Calculations on a C atom (in C2H5S; bonded to 3 H and C) of reacted EtSH (split into C2H5S (on N and Si) and H (on Si)) on pristine β-Si3N4(0001) (areal coverage of 0.67 per square nanometer) with PBEsol ΔSCF on r2SCAN+rVV10 geometries (remark: its lab check passed, but had no case like this; the surface is metastable, as it has a lower form; other products may be lower) yield a C 1s core-electron binding energy (CEBE) from the adsorbate-free substrate's vacuum level on a scale anchored to one measured line of 290.73 eV. Calculations on the reaction SiHOC(CH3)(CHC(CH3)(O))* → acac* + SiH* on Ni/Si-terminated NiSi(010) (axes b < a < c) (acac: acetylacetonate) with harmonic transition-state theory on r2SCAN+rVV10//rev-vdW-DF2 (remark: the same calculation in rev-vdW-DF2 missed its lab check on barriers) yield a 200 °C forward rate constant, log10(k/s⁻¹) of 12.0, a 300 °C forward rate constant, log10(k/s⁻¹) of 12.1, a 400 °C forward rate constant, log10(k/s⁻¹) of 12.2 and a base-10 logarithm of the per-site reverse rate constant in s⁻¹ at 300 °C and unit coverages of 5.5. With PBE0-D3(BJ)/SMD//B3LYP-D4, we obtain for the aqueous cleavage of the Zn-O bond of Zn(OH)(H2O)2-OIn(OH)2(H2O) (a cluster model of an oxide of In, Ga, Zn or Sn, such as IGZO or ITO) by HF with H3O⁺ (explicit solvation by 3 extra waters, 1 molar etchant in preassociated form, bond from metal to entering group formed first) (remark: this method missed its lab check; includes the metal's uptake of water; the metal may hold too few waters; forms with a further bridge, which can be much lower, were left out) a Gibbs free energy of the reactant complex relative to the separated reactants at 25 °C of -85.5 kJ mol⁻¹, a ΔG‡(TS1) vs. separated reactants (Zn–F formation, 25 °C) of -66.8 kJ mol⁻¹, a relative Gibbs energy ΔG of the intermediate (bond uncleaved, incoming non-water group bound to the metal, 25 °C, separated reactants as zero) of -91.4 kJ mol⁻¹, a Gibbs free energy of TS2 (Zn–O bond cleavage) relative to the separated reactants at 25 °C of -54.4 kJ mol⁻¹ and a Gibbs free energy of the product complex relative to the separated reactants at 25 °C of -77.7 kJ mol⁻¹. Calculations on the gas-phase reaction HfCpCl3 + Si(NH2)(OSiH3)3 → Hf(NH2)CpCl2 + SiCl(OSiH3)3 (second reactant: a molecular model of an amino group on oxide; surface modeled: silicon oxynitride) with ωB97M-V//ωB97X-D3(BJ) (remark: not checked against measurements) yield a ΔHr(T = 298 K) of 54.3 kJ mol⁻¹, a ΔG_rxn (100 °C, 1 bar) of 54.1 kJ mol⁻¹, a ΔG_rxn (200 °C, 1 bar) of 54.3 kJ mol⁻¹, a ΔG_rxn (300 °C, 1 bar) of 54.6 kJ mol⁻¹ and a ΔG_rxn (400 °C, 1 bar) of 54.9 kJ mol⁻¹. Calculations on one impact of a neutral 8 eV He atom on pristine W(100) (incident at 90° to the surface plane, undeflected path 1.81 Å from one W and 1.89 Å from a second, both in the topmost layer, target temperature 0 K, depth increasing inward from the highest host atom) with r2SCAN molecular dynamics (remark: one trajectory, not a mean) yield a lattice kinetic energy of the slab at time 0.7 fs of 0.00 eV, a lattice kinetic energy of the slab at time 4 fs of 0.00 eV, a lattice kinetic energy of the slab at time 7.4 fs of 0.00 eV, a lattice kinetic energy of the slab at time 10.8 fs of 0.00 eV, a lattice kinetic energy of the slab at time 14.6 fs of 0.01 eV and a lattice kinetic energy of the slab at time 19.1 fs of 0.03 eV. With transition-state theory on ωB97M-V//PBE0-D3(BJ), we obtain for the gas-phase reaction AlH2(OEt) → AlH2(OH) + C2H4 (remark: not checked against measurements) a log10 of the HPL rate constant k∞ in s⁻¹ at 200 °C of -16.4, a log10 of the HPL rate constant k∞ in s⁻¹ at 300 °C of -11.2 and a log10 of the HPL rate constant k∞ in s⁻¹ at 400 °C of -7.5. Calculations on the gas-phase dissociative ionization e⁻ + MoCpH → MoCp + H⁺ + 2 e⁻ with ωB97M-V//ωB97X-D3(BJ) (remark: not checked against measurements; a ground state's spin is unsure) yield a thermochemical threshold Eth(0 K) of 16.57 eV. Calculations on the gas-phase dissociative electron attachment e⁻ + SiH2(SiMe3) → SiH2⁻ + SiMe3 with PBE0-D3(BJ)//ωB97X-D3(BJ) (remark: not checked against measurements) yield a thermochemical threshold Eth(0 K) of 1.47 eV. Calculations on the gas-phase abstraction Ir(MeCp)(chd) + OH → Ir(cyclo[C(CH2)CHCHCHCH])(chd) + H2O (chd: 1,3-cyclohexadiene) with r2SCAN-D4//ωB97X-D3(BJ) (remark: the same calculation in ωB97M-V missed its lab check on activation energies) yield a ΔH‡(298 K) relative to separated reactants on the doublet surface of -38.1 kJ mol⁻¹. With harmonic transition-state theory on rev-vdW-DF2, we obtain for CH2CHC(a) → CHCHC(a) + H(a) on the Al-terminated (110) face of Al3Ti (remark: this method missed its lab check on barriers) a 200 °C forward rate constant, log10(k/s⁻¹) of 1.4, a 300 °C forward rate constant, log10(k/s⁻¹) of 3.6, a 400 °C forward rate constant, log10(k/s⁻¹) of 5.1 and a base-10 logarithm of the per-site reverse rate constant in s⁻¹ at 300 °C and unit coverages of 4.7. With RPBE-D3//r2SCAN+rVV10, we obtain for AlMe2Cl adsorbed on hydroxylated monoclinic HfO2(-111), with 2.3 terminal OH and 2.3 bridging OH per nm² (molecular adsorption, coverage 0.76 nm⁻²) (remark: not checked against measurements) an adsorption energy with respect to 1/2 (AlMe2Cl)2(g) of -1.37 eV. With r2SCAN meta-GGA, we obtain for an unsupported (111) film with a thickness of 0.66 nm, made of Rh (Fm-3m) (slab of 3 atomic layers, ordered H adlayer (8 atoms/nm²) on the top surface) (remark: not checked against measurements; magnetic here, unlike the bulk, perhaps spuriously) a surface binding energy per adsorbed H atom with respect to ½ H2 (negative if favourable, not ZPE-corrected) of -0.52 eV. With a collision-limit estimate on PBE0-D3(BJ), we obtain for the gas-phase reaction SiCl3(OH) → SiCl3 + OH (remark: not checked against measurements) an upper limit of log10 k∞ (k∞ in s⁻¹) at 200 °C of -38.9, an upper limit of log10 k∞ (k∞ in s⁻¹) at 300 °C of -29.0 and an upper limit of log10 k∞ (k∞ in s⁻¹) at 400 °C of -22.1. Calculations on bond-breaking attack by aqueous HF, with H3O⁺ present, on the Hf–O bond of the Hf-silicate model cluster Hf(OH)3–OSi(OH)3 (explicit solvation by 3 extra waters, 1 molar etchant in preassociated form, bond from metal to entering group formed first) with ωB97M-V/SMD//B3LYP-D4 (remark: this method missed its lab check; includes the metal's uptake of water; the metal may hold too few waters; forms with a further bridge, which can be much lower, were left out) yield a Gibbs free energy of the product complex relative to the separated reactants at 25 °C of -103.4 kJ mol⁻¹. With LAK on r2SCAN geometries, we obtain for an O atom (bonded to 2 In, 1 Ga and 1 Zn; 3.08 Å from the defect) at an O vacancy (charge +2; the missing O was bonded to 2 In and 2 Zn; nearest metals Zn at 2.2 Å, In at 2.4 Å, In at 2.4 Å, Ga at 3.0 Å and Zn at 3.5 Å) in amorphous InGaZnO4 (a-InGaZnO4) (remark: such values missed their lab check; a learned potential made the glass; includes a lasting rearrangement of the glass) a C_Q(¹⁷O) of 2.81 MHz. With scalar-relativistic r2SCAN, we obtain for an isolated pair of neutral Tc and La atoms (lowest electronic state found) a HOMO energy at 0.8 Å of -2.54 eV, a HOMO energy at 0.9 Å of -2.33 eV, a HOMO energy at 1 Å of -3.06 eV, a HOMO energy at 1.1 Å of -3.77 eV, a HOMO energy at 1.2 Å of -5.26 eV and a HOMO energy at 1.3 Å of -5.11 eV. Calculations on a free-standing (100) film of 6 cation layers cut from polar orthorhombic (Pca21) Hf0.5Zr0.5O2 (polar axis c, Hf and Zr in alternate planes, at +3% biaxial strain, bare) with r2SCAN+rVV10 (remark: not checked against measurements; it may have no barrier to the lower form; only metastable) yield a cation layer 1–2 spacing (numbering from the +P face) of 2.459 angstrom, a cation layer 2–3 spacing (numbering from the +P face) of 2.592 angstrom, a cation layer 3–4 spacing (numbering from the +P face) of 2.584 angstrom, a cation layer 4–5 spacing (numbering from the +P face) of 2.576 angstrom and a cation layer 5–6 spacing (numbering from the +P face) of 2.724 angstrom. Calculations on gaseous GaH2(NHtBu) (name: (tert-butylamido)dihydridogallium) with CCSD(T)//ωB97X-D3(BJ) yield an IP_vert of 8.74 eV. With PBE0-D3(BJ)//ωB97X-D3(BJ), we obtain for gaseous CFClBr2 (name: dibromochlorofluoromethane) (remark: not checked against measurements) an adiabatic ionization energy (rearranged cation) of 10.15 eV, a vertical first electron affinity of 0.29 eV, an AEA of 1.40 eV and a vertical detachment energy (VDE) of the anion of 2.91 eV. Calculations on a Zn atom (bonded to 4 O; 3.17 Å from the defect) at interstitial H (charge -1; as H on metal; nearest metals Zn at 1.7 Å, In at 1.9 Å, Zn at 3.2 Å, Ga at 3.3 Å and Ga at 3.3 Å) in amorphous In-Ga-Zn oxide (In:Ga:Zn = 1:1:2) with r2SCAN meta-GGA (remark: not checked against measurements; a learned potential made the glass; usually not the lowest form at this charge; without the cell's charged background, about 0.2 eV higher per unit of positive charge; with the core hole its sign may differ) yield a ΔEB(Zn 1s, initial state) with respect to the pristine-film Zn average of 0.35 eV and an initial-state contribution to the Zn 1s binding energy shift, referenced to the same atom with no defect present of -0.04 eV. Calculations on the reaction Ru(acac)2(CO)2(g) + 2 CH3CH2OH(g) → Ru(s) + 2 CH3CHO(g) + 9/2 C2H4(g) + 3 CO2(g) (acac: acetylacetonate) with CCSD(T) with measured sublimation enthalpies yield a change in enthalpy on reaction, ΔH, at 298 K of 3.03 eV. With B2GP-PLYP-D3(BJ)//ωB97X-D3(BJ), we obtain for gaseous WH2Cl3 (name: trichlorodihydridotungsten) (remark: not checked against measurements; a structure keeps a stray imaginary mode) an IP_vert of 8.28 eV, an adiabatic ionisation energy of 8.11 eV, a vertical first electron affinity of 1.60 eV and an AEA of 2.19 eV. With transition-state theory on HSE06-D3(BJ)//r2SCAN+rVV10, we obtain for the reaction CF3C2H4SH → C3H4F3S* + H* (by S-H scission, opening one of the surface's Si-O bonds) on methylated amorphous SiO2 (a model of SiOCH), with 2.8 Si-CH3 and 1.4 OH per nm² (1.45 nm² cell, gas at 10 Pa) (remark: r2SCAN+rVV10 missed its lab check on sticking probabilities; one patch of a glass that a learned potential made; the slab may have a lower form; with estimated vibrations) a log10 of the surface reaction rate constant relative to the adsorbed state, k in s⁻¹, T = 250 °C of -2.0. With scalar-relativistic r2SCAN, we obtain for a two-atom system of uncharged He and Ba in free space (sign convention: + for a positive Ba end, state: lowest found) a dipole moment function μ(R) at R = 3.75 Å of -0.91 D and a dipole moment function μ(R) at R = 4 Å of -0.66 D. Calculations on the reaction MoCl5 → MoCl4* + Cl* at a full inhibitor layer of butanethiol (bound by BuSH + OH* → C4H9S* + H2O; 5.7 per nm²) on wz-CoO(0001) with 5.7 bridging OH nm⁻², as a model of the native oxide on cobalt (supercell area of 1.40 nm²) with optB88-vdW//r2SCAN+rVV10 (remark: not checked against measurements; a higher saddle may lie on the way; a surface atom is drawn up, over an unknown barrier; from a constrained structure, not a true saddle; its electronic state is in doubt; the top may be a constrained point on the way into the layer; this method nearly closes the oxide's gap) yield an ETS relative to the separated reactants of 1.52 eV and a transition-state energy difference between the inhibited and uninhibited surfaces (inhibited − uninhibited, each at its best site) of 5.48 eV. With optB88-vdW//rev-vdW-DF2, we obtain for the surface reaction Nb(CH3O)3_ads → Nb(CH3O)2_ads + CH3O_ads on NbSi2(10-12), Si termination (remark: this method puts whole depositions too far uphill) a ΔrE for separately adsorbed species of -0.39 eV. With r2SCAN+rVV10, we obtain for Hf-doped Sr3Ti2O7 (Ruddlesden-Popper phase, 1 Ti replaced per 2 formula units) (stress-free, space group C2, the ideal Ruddlesden-Popper cell's axes a ≤ b) (remark: not checked against measurements; the cell is polar, so this may be a frozen ferroelectric's response; includes local shifts around the defects) a point-charge polarization with formal ionic charges of 1.2 μC cm⁻². Calculations on the reactant complex of the gas-phase abstraction Cu(iPr-amd) + OH → Cu(CH3CH(CH3)NC(CH3)NC(CH3)CH3) + H2O (doublet; iPr-amd: N,N'-diisopropylacetamidinate) with PBE0-D3(BJ)//ωB97X-D3(BJ) (remark: not checked against measurements) yield a relative enthalpy ΔH at 298 K (isolated reactants taken as zero) of -292.1 kJ mol⁻¹. With PBEsol ΔSCF on HSE06 geometries, we obtain for an added Ti atom (bonded to 6 O at 1.78 to 2.27 Å; 0.4 Å into the amorphous HfO2 from the interface) at Ti on Hf's site (charge 0; 0.4 Å into the amorphous HfO2 from the interface) in a stack of amorphous HfO2 on amorphous SiO2 (remark: atoms' shifts narrowly missed their lab check; one small model of the interface; a final state kept from drawing electrons into an empty level) a Ti 2p3/2 BE vs. amorphous HfO2 VBM (calibrated to one measured line) of 456.87 eV. Calculations on oxygen vacancy near the a-HfO2/a-Al2O3 interface (distance to interface 2 = 1.9 Å, in a-Al2O3, nearest neighbors 3 × Al, 1 × Hf) with TASK (remark: one site in one model; a metastable level in HSE06; not converged with the cell's size; the same calculation in HSE06 missed its lab check) yield a +1/0 trap level above the valence band edge of amorphous HfO2 of 2.77 eV. With ωB97M-V//ωB97X-D3(BJ), we obtain for the gas-phase dissociation RhCp(SMe2)⁺ → Rh(SMe2) + Cp⁺ (remark: not checked against measurements) a dissociation energy D_0 of 5.61 eV. With DFT (PBEsol), we obtain for Ce-doped tetragonal Hf0.5Zr0.5O2 (P42/nmc) with 6.25% of the cation sites substituted (Hf15Zr15Ce2O64 SQS supercell, one configuration, matched to the polar phase's (111) plane at -2% biaxial strain, own lowest-energy orientation) (remark: not checked against measurements; the tetragonal cell is distorted, and is tetragonal only on average) an ε∞ (mean) of 5.35.